Simulation summary

- RbTlPaBr6 [P-31c]: r2SCAN+rVV10 E_VBM − E_VBM(opposite spin) 1.86 eV, energy of the other spin channel's band edge above the conduction band minimum 0.41 eV
- SrZnNiF₆ [P3̄1c]: r2SCAN+U E_VBM − E_VBM(opposite spin) 0.08 eV, energy of the other spin channel's band edge above the conduction band minimum 0.08 eV
- nickel tungstate [C2/m]: r2SCAN+U E_VBM − E_VBM(opposite spin) 0.21 eV, energy of the other spin channel's band edge above the conduction band minimum 0.28 eV
- FrCr₃S₅ [C2/m]: r²SCAN E_VBM − E_VBM(opposite spin) 0.25 eV, energy of the other spin channel's band edge above the conduction band minimum 0.07 eV
- AgNiScF6 [P-31c]: r2SCAN+U E_VBM − E_VBM(opposite spin) 0.02 eV, energy of the other spin channel's band edge above the conduction band minimum 0.06 eV
- PbZnBP₂O₉ [P1̄]: r²SCAN E_VBM − E_VBM(opposite spin) 0.05 eV, energy of the other spin channel's band edge above the conduction band minimum 4.00 eV
- Ni₂CoTi₃(PO₄)₆ [P1]: r2SCAN+U E_VBM − E_VBM(opposite spin) 0.82 eV, energy of the other spin channel's band edge above the conduction band minimum 0.00 eV
- K2NiRhF6 [I4/mmm]: r2SCAN+U E_VBM − E_VBM(opposite spin) 0.28 eV, energy of the other spin channel's band edge above the conduction band minimum 0.70 eV